First-principles data

compound	case	theory	remark	result
gaseous FeBr(CO)3	name: bromotricarbonyliron	B2GP-PLYP-D3(BJ)//ωB97X-D3(BJ)	not checked against measurements; a ground state's spin is unsure	vertical ionization potential 9.07 eV; adiabatic ionization potential 8.38 eV; vertical electron affinity 0.88 eV
gaseous CH3CF2CH3	name: 2,2-difluoropropane	r²SCAN-D4//ωB97X-D3(BJ)	this method's mean absolute error is over its lab check's limit	vertical ionization potential 11.51 eV